First-principles data

We ran DD-r2SCAN on the nitrogen-carbon pair (N$_{Si}$–C$_{Si}$) in Si (net spin 1 μB at charge 0 and 0 μB at charge -1) (remark: such barriers missed their lab check, and real ones can be far lower) and found that its classical capture barrier from the configuration-coordinate curves (electron capture at charge 0) is 0.64 eV, its Marcus capture barrier (electron capture at charge 0) is 0.46 eV and its Marcus capture barrier (hole capture at charge -1) is 0.48 eV.

When the magnesium-boron pair (Mg$_{Si}$–B$_{C}$) in 4H-SiC [P6$_{3}$mc] (on the quasi-cubic site of C and the quasi-cubic site of Si, net spin 1 μB at charge +2 and 2 μB at charge +1) is calculated with HISS (remark: it has rearranged away from the named sites; one charge is never the lowest (negative U); the same atoms are lower as another defect; from an extrapolated curve; such barriers missed their lab check, and real ones can be far lower), the classical capture barrier from the configuration-coordinate curves (electron capture at charge +2) is 1.05 eV and the classical capture barrier from the configuration-coordinate curves (hole capture at charge +1) is 1.07 eV.

When the vacancy-cadmium pair (V$_{Ga}$–Cd$_{Ga}$) in GaN (net spin 1 μB at charge +1 and 0 μB at charge 0) is calculated with HISS (remark: the same atoms are lower as another defect; such barriers missed their lab check, and real ones can be far lower), the classical capture barrier from the configuration-coordinate curves (electron capture at charge +1) is 1.07 eV, the Marcus capture barrier (electron capture at charge +1) is 1.10 eV and the Marcus capture barrier (hole capture at charge 0) is 0.20 eV.

When the vacancy-boron pair (V$_{N}$–B$_{Si}$) in beta-Si$_{3}$N$_{4}$ (on the N site with 3 Si neighbours at a mean 1.73 Å, net spin 0 μB at charge 0 and 1 μB at charge -1) is calculated with HISS (remark: one charge is never the lowest (negative U); from an extrapolated curve; such barriers missed their lab check, and real ones can be far lower), the classical capture barrier from the configuration-coordinate curves (electron capture at charge 0) is 0.03 eV.

We ran HSE on a Re-on-Sn substitution in rutile tin dioxide [P4$_{2}$/mnm, #136] (net spin 1 μB at charge +2 and 2 μB at charge +1) (remark: such barriers missed their lab check, and real ones can be far lower) and found that its classical capture barrier from the configuration-coordinate curves (electron capture at charge +2) is 0.02 eV, its Marcus capture barrier (electron capture at charge +2) is 0.02 eV, its classical capture barrier from the configuration-coordinate curves (hole capture at charge +1) is 0.25 eV and its Marcus capture barrier (hole capture at charge +1) is 0.27 eV.

We ran DD-r2SCAN on Sb on La's site in hexagonal La2O3 [P-3m1] (net spin 1 μB at charge -1 and 0 μB at charge -2, in a metastable form at charge -1) (remark: one charge is never the lowest (negative U); from an extrapolated curve; such barriers missed their lab check, and real ones can be far lower) and found that its classical capture barrier from the configuration-coordinate curves (electron capture at charge -1) is 0.27 eV.

When the tungsten-silicon pair (W$_{Hf}$–Si$_{Hf}$) in m-HfO$_{2}$ (net spin 1 μB at charge +1 and 2 μB at charge 0, in a metastable form at charge 0) is calculated with DD-r2SCAN (remark: from an extrapolated curve; such barriers missed their lab check, and real ones can be far lower), the classical capture barrier from the configuration-coordinate curves (electron capture at charge +1) is 0.38 eV.

When the vacancy-aluminum pair (V$_{Zn}$–Al$_{Ga}$) in InGaZnO$_{4}$ [P2/m] (with its cations ordered, net spin 1 μB at charge +1 and 0 μB at charge 0) is calculated with r²SCAN (remark: one charge is never the lowest (negative U); the spin is unsure; from an extrapolated curve; such barriers missed their lab check, and real ones can be far lower), the classical capture barrier from the configuration-coordinate curves (electron capture at charge +1) is 0.01 eV, the Marcus capture barrier (electron capture at charge +1) is 0.06 eV, the classical capture barrier from the configuration-coordinate curves (hole capture at charge 0) is 0.07 eV and the Marcus capture barrier (hole capture at charge 0) is 0.11 eV.